We ran GGA-PBEsol on MgBeSi2P4 (space group I-4) and found that its bulk elastic modulus is 86 GPa. When Al2B3N5 (space group I-4m2) (P = 2 GPa) is calculated with GGA-PBEsol, the lowest ω_opt(Γ) (< 0 if imaginary) is 204.8 cm^-1, the ε∞ (isotropic average) is 4.804, the zero-frequency electronic refractive index (directional average) is 2.192 and the optical anisotropy Δn (ne − no) is -0.015. When the hafnium molybdenum tin sulfide HfMoSn2S8 (space group C2/m) is calculated with GGA-PBEsol, the electronic DOS in a window of about ±0.4 eV centered on the Fermi energy is 0.450 states/eV per atom, the G_VRH is 23.11 GPa, the polycrystalline Young's modulus (Hill) is 56.98 GPa, the Poisson's ratio (Voigt–Reuss–Hill average) is 0.233, the polycrystalline longitudinal sound velocity is 3.734 km s⁻¹ and the aggregate shear-wave velocity VS is 2.203 km s⁻¹. When the barium iridium oxide Ba2IrO4 (space group I4/mmm) is calculated with r²SCAN, the cell volume per atom is 15 Å³ per atom.